DFT results

Tl3AsSe3 (R3m), neutral antisite selenium on the arsenic sublattice, 28 atoms per supercell, pure elements as reference | PBE | defect formation energy 1.09 eV
Ag5Pb2O6 (silver lead oxide) (P-31m), neutral interstitial hydrogen, 26 atoms per supercell, pure elements as reference | PET-OMat-S (machine-learned potential) | defect formation energy -0.41 eV
Ta3B2 (P4/mbm), neutral Ta vacancy (12-fold site), 30-atom cell, B-rich | LDA (remark: doubtful: it includes the strain energy of another functional's geometry) | defect formation energy 2.78 eV
SnSi11 (tin silicide) (Cm), neutral vacancy on the silicon sublattice (site 11 of 11), supercell of 36 atoms, under silicon-rich conditions | PBE | defect formation energy 1.24 eV
PbGeSi14 (P-42m), neutral silicon self-interstitial, 32 atoms per supercell, pure elements as reference | PBEsol | defect formation energy 2.25 eV
W3MoSi8 (tungsten molybdenum silicide) (Cmmm), neutral antisite molybdenum on the tungsten sublattice (site 1 of 2), 36 atoms per supercell, pure elements as reference | PET-OMAD-S (machine-learned potential) | defect formation energy -0.46 eV
Hf2SSe2Te (Pm), neutral Se vacancy (site 1 of 2), 24-atom cell, from the pure elements | r2SCAN (remark: doubtful: it includes the strain energy of another functional's geometry) | defect formation energy 3.61 eV
ZrNbN2 (zirconium niobium nitride) (P-3m1), neutral vacancy on the nitrogen sublattice (next to 6 Zr), 32 atoms per supercell, pure elements as reference | PBE | defect formation energy 3.39 eV